Computed values

When the (010) surface of CaMgF4 (C2/c) (10.8 Å film) is calculated with HISS, the calculated minimum direct energy gap is 9.963 eV. When a neutral tungsten monovacancy (site 3 of 3) in MoW3S2Te6 (Pmm2) (pure-element reservoirs, 24-atom supercell) is calculated with DFT (LDA) (remark: doubtful: it includes the strain energy of another functional's geometry), the E_f is 2.61 eV. When the (110) surface of WPtNi (I4mm) (7.7 Å film) is calculated with DFT-r2SCAN, the average nearest-neighbour interatomic distance is 2.533 angstrom, the slab thickness between the outermost nuclei is 5.790 angstrom and the smallest interatomic separation is 2.471 angstrom. When a neutral molybdenum-on-niobium antisite defect in Mo3Nb2Si10 (Fmmm) (pure-element reservoirs, 45-atom supercell) is calculated with DFT-HSE06 (remark: doubtful: it includes the strain energy of another functional's geometry), the E_f is -0.06 eV. When the (010) surface of RbAg2Cl3 (Immm) (8.2 Å film) is calculated with r²SCAN+D3(BJ), the electron affinity is 3.14 eV. We ran SevenNet-0 (machine-learned potential) on Bi substituting for Ta in L12 TaRh3 (Pm-3m) (1 in 8) and found that its ΔE_sub is 2.84 eV. We ran r²SCAN+rVV10+SOC on Pd substituting for Ag (site 1 of 3) in Sr2Ag4SnGe3 (C222) (1 in 12) and found that its density of electronic states g(E) within roughly 0.4 eV on either side of the Fermi level is 0.408 states/eV per atom. When Zr5V2C2N5 (P1) is calculated with DFT-PBEsol, the density of electronic states g(E) within roughly 0.4 eV on either side of the Fermi level is 0.389 states/eV per atom. We ran DFT-PBEsol on a chlorine-for-oxygen substitution (site 4 of 4) in Zn4Mg3O7 (Imm2) (1 in every 14 substituted) and found that its calculated max. energy gap near EF is 1.468 eV and its calculated HOMO-LUMO gap is 0.000 eV. We ran DFT-r2SCAN on CdSr2PAs (Cmc21) and found that its orientationally averaged effective hole mass (harmonic average) is 0.353 m_0. When an oxygen-for-fluorine substitution in RhNaF6 (Fm-3m) (O doping level: 16.7%) is calculated with HSE12, the total magnetic moment per cell is 3 μB and the largest single-site spin moment (m_max) is 1.146 μB. We ran DFT-HSE06 on B substituting for Si in AgCuZnSiTe4 (I-4) (1 in 4) and found that its calculated max. energy gap near EF is 0.926 eV and its calculated HOMO-LUMO gap is 0.000 eV.